| Compound | System | Method | Remark | C_Q (e²qQ/h) of ⁷¹Ga [MHz] | Quadrupolar asymmetry parameter η_Q |
|---|---|---|---|---|---|
| amorphous phase of InGaZnO4 (3 K/ps quench) | Ga atom (bonded to 4 O; 3.02 Å from the defect) at interstitial H (charge -1; as H on metal; nearest metals Zn at 1.7 Å, Ga at 1.8 Å, Ga at 3.0 Å, Zn at 3.3 Å and Ga at 3.3 Å) | r2SCAN | such values missed their lab check; a learned potential made the glass; usually not the lowest form at this charge; includes a lasting rearrangement of the glass | 19.4 | 0.48 |